DFT results

AM05 gives TiPdGe (space group P-62m) (+2.4% uniaxial strain along [0001], other dimensions held) a DOS within ~0.2 eV of EF of 0.594 states/eV per atom.
WC predicts that CaCoAuSi₂ (space group I-4m2) has a DOS within ~0.2 eV of EF of 0.593 states/eV per atom, a spin polarization near the Fermi level of -16.45 % and a largest single-site spin moment (m_max) of 0.941 Bohr magnetons.
GGA-PBEsol predicts that La₄Ru₄AlGa (space group C2) ((100) plane strained biaxially by +1.2%) has a DOS within ~0.2 eV of EF of 0.582 states/eV per atom, a strain energy Es of 1.609 meV per atom and a mean in-plane stress σ∥ (positive = tensile) of 1.090 GPa.
r²SCAN gives LuCuP₂ (space group P4/nmm) a DOS within ~0.2 eV of EF of 0.217 states/eV per atom.